Simulation summary

| crystal | space group | case | theory | remark | orbital contribution to the transverse MR ratio (3-axis avg., B·λ = 100 T·nm) [%] | orbital contribution to the transverse MR ratio (3-axis avg., B·λ = 1000 T·nm) [%] | longitudinal orbital MR (three-axis average, field × mean free path = 100 T nm) [%] | longitudinal orbital MR (three-axis average, field × mean free path = 1000 T nm) [%] |
|---|---|---|---|---|---|---|---|---|
| CsAgCl3 | I4/mmm | r2SCAN structure | HSE06 + Boltzmann transport with a constant mean free path | not checked against measurements; without dispersion, so weakly bound layers or chains may lie too far apart | 1.6 | 55 | 0.27 | 5.0 |
| CaGaSn | P6$_3$/mmc, #194 | r2SCAN structure | PBEsol + Boltzmann transport with a constant mean free path | not checked against measurements | 1.8 | 77 | 0.42 | 7.3 |
| Sc3Cu4Si4 | Immm | r2SCAN structure, axes a < b < c | r2SCAN + Boltzmann transport with a constant mean free path | not checked against measurements | 1.2 | 30 | 0.37 | 5.8 |
| CsHg$_2$ | Imma, #74 | r2SCAN structure, axes a < b < c | PBEsol + Boltzmann transport with a constant mean free path | not checked against measurements | 2.7 | 54 | 1.7 | 27 |
| LuB2C | Pbam | r2SCAN structure, axes c < a < b | PBEsol + Boltzmann transport with a constant mean free path | not checked against measurements | 1.4 | 33 | 0.69 | 20 |
| In3S4 | Fd-3m | r2SCAN structure | r2SCAN+SOC + Boltzmann transport with a constant mean free path | not checked against measurements | 0.22 | 11 | 0.18 | 7.3 |
| Y$_3$Cu$_4$Sn$_4$ | Immm, #71 | r2SCAN structure, axes a < b < c | r2SCAN + Boltzmann transport with a constant mean free path | not checked against measurements | 1.7 | 41 | 0.52 | 10 |
| ScCu$_4$In | F$\bar{4}$3m, #216 | r2SCAN structure | PBEsol + Boltzmann transport with a constant mean free path | not checked against measurements | 2.8 | 160 | 0.24 | 3.8 |
| CaGa | Cmcm | r2SCAN structure, axes a < c < b | HSE06 + Boltzmann transport with a constant mean free path | not checked against measurements; the lattice has imaginary phonons at 295 K in one or more functionals | 0.79 | 24 | 0.21 | 5.3 |
| ZrPdGe | Pnma | r2SCAN structure, axes b < a < c | HSE06 + Boltzmann transport with a constant mean free path | not checked against measurements; its Fermi surface is small, so slight doping could change this greatly | 6.5 | 210 | 1.0 | 16 |
| LaZn$_4$ | Cmcm, #63 | r2SCAN structure, axes c < a < b | r2SCAN + Boltzmann transport with a constant mean free path | not checked against measurements | 3.0 | 55 | 1.3 | 18 |
| Ba$_3$Cd$_2$Sb$_4$ | C2/m, #12 | r2SCAN structure, axes b < c < a | LAK + Boltzmann transport with a constant mean free path | not checked against measurements; without dispersion, so weakly bound layers or chains may lie too far apart; its Fermi surface is small, so slight doping could change this greatly | 7.3 | 180 | 4.3 | 53 |
| B2 NiAl | Pm-3m | r2SCAN structure | r2SCAN + Boltzmann transport with a constant mean free path | not checked against measurements | 0.45 | 12 | 0.11 | 4.8 |
| NiAs-type NiBi | P6$_3$/mmc, #194 | r2SCAN structure | PBEsol + Boltzmann transport with a constant mean free path | not checked against measurements | 0.94 | 28 | 0.45 | 12 |
| LuPtGa | Pnma, #62 | r2SCAN structure, axes b < a < c | r2SCAN+SOC + Boltzmann transport with a constant mean free path | not checked against measurements | 2.3 | 54 | 0.74 | 13 |
| Y$_2$AlGe$_3$ | Pnma, #62 | r2SCAN structure, axes b < a < c | r2SCAN + Boltzmann transport with a constant mean free path | not checked against measurements | 2.5 | 50 | 1.2 | 21 |
| V$_3$CAs | Cmcm, #63 | r2SCAN structure, axes a < c < b | r2SCAN+SOC + Boltzmann transport with a constant mean free path | not checked against measurements | 3.1 | 58 | 0.96 | 15 |
| Li$_{13}$Sn$_5$ | P$\bar{3}$m1, #164 | r2SCAN structure | r2SCAN+SOC + Boltzmann transport with a constant mean free path | not checked against measurements | 1.6 | 58 | 1.0 | 24 |
| Li$_2$AgSn$_2$ | I4$_1$/amd, #141 | r2SCAN structure | HSE06 + Boltzmann transport with a constant mean free path | not checked against measurements | 1.9 | 46 | 0.67 | 10 |
| Bi$_4$I | C2/m, #12 | r2SCAN structure, axes b < c < a | HSE06 + Boltzmann transport with a constant mean free path | not checked against measurements; without dispersion, so weakly bound layers or chains may lie too far apart | 4.5 | 98 | 3.0 | 54 |
| 3R-Ta$_2$CS$_2$ | - | r2SCAN structure | r2SCAN+SOC + Boltzmann transport with a constant mean free path | not checked against measurements; without dispersion, so weakly bound layers or chains may lie too far apart | 1.6 | 55 | 0.92 | 27 |
| HfI$_3$ | P6$_3$/mcm, #193 | r2SCAN structure | r2SCAN + Boltzmann transport with a constant mean free path | not checked against measurements; without dispersion, so weakly bound layers or chains may lie too far apart | 0.66 | 36 | 0.081 | 2.8 |
| rock-salt SnP | - | r2SCAN structure | LAK + Boltzmann transport with a constant mean free path | not checked against measurements | 0.15 | 6.8 | 0.038 | 2.5 |
| ScNiP | Pnma, #62 | r2SCAN structure, axes b < a < c | HSE06 + Boltzmann transport with a constant mean free path | not checked against measurements; its Fermi surface is small, so slight doping could change this greatly; this method found a gap on its coarse mesh, which may be false | 13 | 450 | 1.9 | 18 |
| cherepanovite (RhAs) | - | r2SCAN structure, axes b < a < c | PBEsol + Boltzmann transport with a constant mean free path | not checked against measurements | 1.7 | 51 | 0.89 | 20 |
| SrPd$_2$Sb$_2$ | P4/nmm, #129 | r2SCAN structure | HSE06 + Boltzmann transport with a constant mean free path | not checked against measurements | 3.2 | 61 | 1.5 | 17 |
| HfV$_2$H$_4$ | I4$_1$/a, #88 | r2SCAN structure | r2SCAN + Boltzmann transport with a constant mean free path | not checked against measurements | 1.4 | 41 | 0.91 | 17 |
| LiRuIn$_2$ | Fm$\bar{3}$m, #225 | r2SCAN structure | r2SCAN+SOC + Boltzmann transport with a constant mean free path | not checked against measurements | 0.31 | 16 | 0.17 | 7.3 |
| C15 ScIr2 | Fd-3m | r2SCAN structure | HSE06 + Boltzmann transport with a constant mean free path | not checked against measurements; the lattice has imaginary phonons at 295 K in one or more functionals | 4.2 | 88 | 1.3 | 20 |
| VCoB$_3$ | Cmcm, #63 | r2SCAN structure, axes c < a < b | PBEsol + Boltzmann transport with a constant mean free path | not checked against measurements | 1.0 | 31 | 0.43 | 11 |
| Mg$_2$Cu | Fddd, #70 | r2SCAN structure, axes a < b < c | PBEsol + Boltzmann transport with a constant mean free path | not checked against measurements | 4.4 | 89 | 2.2 | 34 |
| AuTlSb | Pna21 | r2SCAN structure, axes c < a < b | r2SCAN + Boltzmann transport with a constant mean free path | not checked against measurements; without dispersion, so weakly bound layers or chains may lie too far apart | 4.2 | 130 | 1.4 | 13 |